Simulation summary

formula & space group & system & theory & remark & substitution energy E$_{sub}$ [eV] \\
\hline
calcite-type YbBO$_3$ & - & silicon-on-boron substitution (SiB), 1 of 8 replaced & DFT (r2SCAN) & - & 2.1 \\
TaSi2 & P3212 & Sb substituting for Ta, 1 in 9 & DFT-PBEsol & - & 5.4 \\
PdTe2 & P-3m1 & S substituting for Te, 1 in 36 & PET-OMat-S (machine-learned potential) & - & 0.5 \\
LuCuPbSe3 & Cmcm & Hf substituting for Lu, 1 in 6 & r2SCAN+rVV10 & doubtful: it includes the strain energy of another functional's geometry & 2.0 \\
NbVMo$_6$ & P4/mmm, tetragonal & tungsten-on-molybdenum substitution (W$_{\mathrm{Mo}}$) (site 2 of 3), 1 of 24 replaced & r2SCAN+SOC & - & 0.0 \\
Cu$_2$CdSiS$_3$Se & Cm, monoclinic & chlorine-on-sulfur substitution (ClS) (site 1 of 2), 1 of 12 replaced & SOGGA11 & doubtful & 0.9 \\
Pt3Ge2 & Cmcm & Zr substituting for Pt (10-fold site), 1 in 18 & hybrid DFT (HSE06) & - & -0.6 \\
tetragonal PdS & - & lithium-on-palladium substitution (LiPd) (site 3 of 3), 1 of 16 replaced & DFT-PBEsol & - & -0.3 \\
ZrNi$_6$Ge$_6$ & P-31m, trigonal & gallium-on-germanium substitution (GaGe) (site 2 of 3), 1 of 18 replaced & optB88-vdW & doubtful: it includes the strain energy of another functional's geometry & -0.4 \\
delta-Al$_3$Ni$_2$ & - & arsenic-on-aluminum substitution (AsAl) (11-fold site), 1 of 18 replaced & SCAN & doubtful: it includes the strain energy of another functional's geometry & 0.6 \\
Ca$_4$Cu & Pm-3m, cubic & gold-on-copper substitution (AuCu), 1 of 8 replaced & PET-OMAD-S (machine-learned potential) & - & -1.5 \\
epsilon-TiO & - & ruthenium-on-titanium substitution (RuTi) (6-fold site), 1 of 18 replaced & DFT-PBEsol & - & 5.2 \\
Hf2SnS3Se3 & P3m1 & Pb substituting for Sn, 1 in 4 & DFT-PBEsol & doubtful: it includes the strain energy of another functional's geometry & 1.0 \\
tetragonal scheelite BiVO$_4$ & - & phosphorus-on-bismuth substitution (P$_{\mathrm{Bi}}$), 1 of 4 replaced & r2SCAN+SOC & - & 0.1 \\
MgPb$_2$SnS$_4$ & P-1, triclinic & bismuth-on-magnesium substitution (BiMg), 1 of 4 replaced & DFT (r2SCAN) & doubtful & 3.1 \\
Ag$_4$HgGe$_2$S$_7$ & Cc, monoclinic & copper-on-silver substitution (CuAg) (site 2 of 4), 1 of 8 replaced & r2SCAN+rVV10 & - & -0.3 \\